| Crystal | Case | Functional | Remark | Result |
|---|---|---|---|---|
| clean molybdenum (110) surface | reaction [C5H7O2]* + MoO2Cl2 → Cl* + [C5H7O2]MoO2Cl* at a full inhibitor layer of acetylacetone (enol) (bound by Hacac → C5H7O2* + ½ H2; 3.3 per nm²), A = 1.54 nm², P = 10 Pa | transition-state theory on r2SCAN+rVV10 | not checked against measurements; an unconfirmed saddle; the adsorbed precursor is ionized, so this holds only at about one per cell; with estimated vibrations | log10 of the prefactor of the reaction from the adsorbed state in s⁻¹ (400 °C) 11.5; log10 of the rate constant of the reaction from the adsorbed state in s⁻¹ (400 °C) 0.5 |
| (101)-oriented α-cristobalite SiO2 with a single-silanol surface concentration of 4.9 × 10¹⁴ cm⁻² | surface Si atom (bonded to 3 O, and to O of the adsorbate; 1.4 Å below the adsorbate-free surface's top heavy atom) beside adsorbed atomic O, surface coverage 0.61 nm⁻² | r2SCAN+rVV10 | at best metastable, as a reacted form is lower; a bond of the surface opens | shortest bond length Si-O 1.61 Å; longest bond length Si-O 1.63 Å; bond length Si-O (to the adsorbate) 1.66 Å |
| Ag (fcc) Σ=3 asymmetric tilt boundary, GB planes (55-7)/(-1-13), rotation axis [1-10] | - | r2SCAN meta-GGA | this method missed its lab check; may depend on the cell's size | grain boundary energy 0.374 J/m²; excess volume per area 0.22 Å |
| Ta(cyclo[CCHCHCHCH])Cp adsorbed on Si-terminated TaSi2(10-12) | - | r2SCAN+rVV10//rev-vdW-DF2 | the same calculation in rev-vdW-DF2 missed its lab check | formation energy (against Ta(s), CH4(g) and H2(g)) 10.44 eV |
| amorphous HfO2/monolayer WS2 stack | S atom (bonded to 3 W at 2.39 to 2.40 Å; 1.6 Å into the monolayer WS2 from the interface) in a stack | PBEsol ΔSCF on HSE06+D3(BJ) geometries | atoms' shifts narrowly missed their lab check; one small model of the interface | core-level S 2p binding-energy shift (relative to the mean line inside the monolayer WS2) 0.01 eV; initial-state part of the S 2p shift (relative to the mean line inside the monolayer WS2) 0.01 eV; final-state (screening) part of the S 2p shift (relative to the mean line inside the monolayer WS2) 0.00 eV |
| splitting of Ti(NH3)Cl4* into TiCl4* + NH3* on the mixed nitrogen/titanium-terminated TiN(100) surface | - | rev-vdW-DF2 | this method puts whole depositions too far uphill | reaction energy (each species adsorbed separately) 0.13 eV |
| bare Si(100), with buckled dimers (p(2×2)) versus amorphous Si3N4 with 4.3 NH2 and 4.3 NH per nm² | initial uptake of methylsilane with no inhibitor, precursor pressure at the surface 10 Pa | transition-state theory on optB88-vdW//r2SCAN+rVV10 (no better than guessing on published processes) | r2SCAN+rVV10 missed its lab check on sticking probabilities; first steps on ideal surfaces, not a film's selectivity; one patch of a glass that a learned potential made; the slab has a lower form; this approach missed its lab check on selectivity; uptake on bare Si may be too low | log10 of the uptake rate on bare Si over that on Si3N4 (400 °C) 10.2; log10 of the uptake rate on bare Si over that on Si3N4 (500 °C) 9.0 |
| wurtzite ZnO co-doped with Li (16.7% of cation sites) and Y (16.7% of cation sites) | relaxed lattice parameters and positions (zero stress), one Zn32Li8Y8O48 SQS, no configurational averaging | DFT (PBEsol) | not checked against measurements | lattice constant a 3.333 Å; lattice constant c 5.080 Å |